Computed values

## [Zr(C<sub>6</sub>H<sub>12</sub>NO<sub>3</sub>)(OH)(H<sub>2</sub>O)] in water, distorted octahedral, singlet, ligand bound by 3 alcohol O and 1 amine N; ligand, in any protonation state: triethanolamine
B3LYP-D4/C-PCM with no outer waters results
largest harmonic vibrational wave number ν̃: 3843 cm⁻¹